Compound; Space group; Case; Theory; Remark; Energy of formation [eV]
monoclinic Al3 As2 In3 Sb4; Cm; neutral aluminum vacancy defect (next to 2 As and 2 Sb), pure-element reservoirs, 36-atom supercell; vdW-DF2; doubtful: it includes the strain energy of another functional's geometry; 1.22